We ran r2SCAN+U on RaMn(PO4)2 in C2/m and found that its electron DOS mass mde is 14 m_e, its electron effective density of states (Nc) at 300 K is 1.3e+21 per cm³, its separation between the lowest conduction band and the next one of the same spin is 0.15 eV, its effective mass (holes) is 2.8 m_e, its valence band DOS mass is 3.7 m_e and its 300 K effective density of valence-band states NV is 1.8e+20 per cm³.
When Na2CaGe6O14 in C2 is calculated with r2SCAN shifted to the HSE06 gap, the long-wavelength index of refraction is 1.74, the ion-clamped dielectric constant is 3.02, the index of refraction at 589 nm is 1.76, the Δn(λ → ∞) is 0.049, the birefringence at a wavelength of 589 nm is 0.051 and the Abbe value is 49.
We ran r2SCAN+U+rVV10 on Rb3Cd2FeCl9 (rubidium cadmium iron chloride) in C2/m and found that its volume is 26.5 Å3/atom.
When Ba4RhSb in C2/c is calculated with r²SCAN, the bare plasma frequency ωpl is 1.56 eV, the Fermi velocity vF (rms) is 2.51 ×10⁵ m/s, the product of resistivity and mean free path is 57.7 ×10⁻¹⁶ Ω m², the smallest intraband plasma frequency is 1.22 eV, the ωp,max is 2.06 eV and the ρλ along the most favorable axis is 39.7 ×10⁻¹⁶ Ω m².
When Na2Al2Sb3 (sodium aluminum antimonide) in P2_1/c is calculated with r2SCAN+rVV10, the minimum aluminum–antimony bond distance d_min is 2.65 Å and the minimum sodium–antimony bond distance d_min is 3.09 Å.
We ran r²SCAN on L12-ordered Pt3Cu and found that its mean Pt Bader volume is 15.9 Å^3 and its mean Cu Bader volume is 9.8 Å^3.
We ran r²SCAN on the Y-Mg-Ni compound Y2MgNi2 in Immm and found that its bare plasma frequency ωpl is 3.90 eV, its Fermi velocity vF (rms) is 4.14 ×10⁵ m/s, its product of resistivity and mean free path is 14.2 ×10⁻¹⁶ Ω m², its smallest intraband plasma frequency is 3.05 eV, its ωp,max is 5.09 eV and its ρλ along the most favorable axis is 8.96 ×10⁻¹⁶ Ω m².
We ran GW (G0W0@r2SCAN) on BaBS3 in P1 and found that its calculated bandgap is 3.18 eV.
When the Sr-Ir-Zn-Ga compound SrIrZn2Ga in P4/mmm is calculated with r²SCAN, the resistivity–mean free path product along the worst axis is 34.9 ×10⁻¹⁶ Ω m².
We ran r²SCAN on Ca2Rh4GeP3 in P-4m2 and found that its bulk modulus is 146 GPa.
When the Tm-Au compound TmAu in Cmcm is calculated with r²SCAN, the total DOS at the Fermi energy calculated with SOC is 0.65 per eV per atom.
We ran r²SCAN on Pd5Si3 in C2/c and found that its hyperbolic window width is 0.00 eV and its average imaginary part of the interband relative permittivity (800–2500 nm) is 36.
When C12H12AuClF6N3P in P-1 is calculated with r2SCAN+rVV10, the volume is 10.3 Å3/atom.
When Sr2GaAsN in P2_1/m is calculated with r²SCAN, the N_4d(EF) of Sr in states/(eV·Sr atom) is 0.22, the N_4s(EF) of Ga in states/(eV·Ga atom) is 0.080, the N_4p(EF) of Ga in states/(eV·Ga atom) is 0.30, the N_4s(EF) of As in states/(eV·As atom) is 0.015, the N_4p(EF) of As in states/(eV·As atom) is 0.17 and the N_2p(EF) of N in states/(eV·N atom) is 0.14.
When Rb2CdGeCl6 in Fm-3m is calculated with r2SCAN+rVV10, the electron occupation of the 4p subshell per rubidium atom is 6.0, the centre of gravity of the occupied Rb 4p states with respect to the top of the valence band is -10.29 eV, the electron occupation of the 4d subshell per cadmium atom is 10, the centre of gravity of the occupied Cd 4d states with respect to the top of the valence band is -8.06 eV, the electron occupation of the 4s subshell per germanium atom is 1.9 and the centre of gravity of the occupied Ge 4s states with respect to the top of the valence band is -5.95 eV.
We ran r²SCAN on the Sr-Hf-Cu compound SrHfCu10 in Pmmm and found that its average Bader charge of Sr is 1.33 e, its average Bader charge of Hf is 1.72 e and its average Bader charge of Cu is -0.30 e.
We ran r²SCAN on K4NaU3O12 (potassium sodium uranium oxide) in Im-3m and found that its reflectivity (450 nm) is 16 %, its reflectivity (550 nm) is 15 %, its reflectivity (633 nm) is 12 % and its reflectivity (650 nm) is 12 %.
We ran r²SCAN on Fe3GaAl2 in Pmmm and found that its largest magnetic moment from the spin density integrated over an atomic sphere is 2.30 Bohr magnetons.
We ran r²SCAN on Y2Pt4In3Ge (yttrium platinum indium germanide) in P-4m2 and found that its bare plasma frequency ωpl is 3.81 eV, its Fermi velocity vF (rms) is 6.21 ×10⁵ m/s, its product of resistivity and mean free path is 21.8 ×10⁻¹⁶ Ω m², its smallest intraband plasma frequency is 2.30 eV, its ωp,max is 4.37 eV and its ρλ along the most favorable axis is 16.4 ×10⁻¹⁶ Ω m².
We ran r2SCAN+rVV10 on Rb5ZnO2Te in P4/mmm and found that its minimum zinc–oxygen bond distance d_min is 1.77 Å, its minimum rubidium–oxygen bond distance d_min is 2.85 Å and its minimum rubidium–tellurium bond distance d_min is 3.78 Å.
We ran r2SCAN+rVV10 on the Y-Zr-Bi compound YZrBi in I4/mmm and found that its electron occupation of the 4d subshell per yttrium atom is 2.2, its occupied Y 4d band centre relative to EF is -1.77 eV, its electron occupation of the 4d subshell per zirconium atom is 3.2, its occupied Zr 4d band centre relative to EF is -1.42 eV, its electron occupation of the 6s subshell per bismuth atom is 1.5 and its occupied Bi 6s band centre relative to EF is -11.53 eV.
We ran r²SCAN on YCo2SiP in I4mm and found that its average Bader charge of Y is 1.73 e, its average Bader charge of Co is -0.34 e, its average Bader charge of Si is 0.02 e and its average Bader charge of P is -1.08 e.
We ran r²SCAN on ScZr2Ru5Si2 (scandium zirconium ruthenium silicide) in P4/mbm and found that its bare plasma frequency ωpl is 2.39 eV, its Fermi velocity vF (rms) is 3.31 ×10⁵ m/s, its product of resistivity and mean free path is 30.1 ×10⁻¹⁶ Ω m², its smallest intraband plasma frequency is 2.35 eV, its ωp,max is 2.46 eV and its ρλ along the most favorable axis is 26.4 ×10⁻¹⁶ Ω m².
We ran HSE06 on Zr4GeTe4 in C2/m and found that its calculated bandgap is 0.00 eV.
When Sr(ClO2)2 in Ccce is calculated with r2SCAN+rVV10, the magnitude of e²qQ/h at the Cl site is 108 MHz, the highest Cl NQR frequency is 56.2 MHz, the EFG tensor eigenvalue Vzz for O is 23.8 ×10²¹ V/m², the EFG asymmetry parameter η at the O site is 0.34, the magnitude of e²qQ/h at the O site is 14.7 MHz and the highest O NQR frequency is 4.32 MHz.
We ran r²SCAN on the Y-Pd-Ag compound Y3Pd2Ag2 in Cmmm and found that its volume is 22.3 Å3/atom.
We ran r²SCAN on the Pd-Pt-Zn compound PdPt4Zn2 in R-3m and found that its electronic DOS at the Fermi energy is 0.58 per eV per atom.
When the Ru-Ir compound RuIr5 in Cmmm is calculated with r²SCAN, the C44 is 286 GPa, the C55 is 291 GPa and the C66 is 285 GPa.
We ran r²SCAN on the Ba-Au-Ga compound Ba6Au3Ga in P2_1/m and found that its total DOS at the Fermi energy calculated with SOC is 0.73 per eV per atom.
We ran HSE06 on Tl2Nb3Br9 (thallium niobium bromide) in C2/m and found that its calculated minimum direct band gap is 1.43 eV, its calculated fundamental gap including spin–orbit effects is 1.39 eV and its calculated minimum vertical band gap in the presence of SOC is 1.42 eV.
When Zr3AuS (zirconium gold sulfide) in Cmcm is calculated with r²SCAN (remark: metallic, and in good metals electrons carry most of the heat), the K/G is 3.00, the longitudinal wave speed cL is 4.84 km s⁻¹, the transverse wave speed cT is 2.33 km s⁻¹, the average elastic wave velocity vm is 2.61 km s⁻¹, the θD is 286 K and the minimum lattice thermal conductivity is 0.71 W m⁻¹ K⁻¹.
We ran r²SCAN on Li10B14O25Cl2 in F23 and found that its K is 107 GPa.